1. alpha-quartz SiO2 (P3221), P on Si's site next to S on O's site, charge 0, spin 1/2, about C1 symmetry: r2SCAN on HSE06 geometries (remark: this charge is never the stable one) spin population summed over all O atoms 0.24 electrons, spin population summed over all P atoms 0.41 electrons, spin population summed over all S atoms 0.34 electrons, spin population summed over all Si atoms 0.02 electrons
2. rutile O2Sn, Ta_{Sn}–Zn_{Sn} center, q = 0, S = 1/2, approximate Cs symmetry: PBEsol on HSE06 geometries spin population summed over all O atoms 1.03 electrons, spin population summed over all Sn atoms -0.03 electrons, spin population summed over all Ta atoms 0.00 electrons, spin population summed over all Zn atoms 0.00 electrons
3. C-type O3Y2, Zr_{Y}–Zr_{Y} center, defect charge -1, S = 1/2, Y positions (6 × O, d_avg = 2.28 Å) and (6 × O, d_avg = 2.28 Å), ~C1 point symmetry: DD-PBE0 on HSE06 geometries spin population summed over all O atoms 0.35 electrons, spin population summed over all Y atoms 0.19 electrons, spin population summed over all Zr atoms 0.46 electrons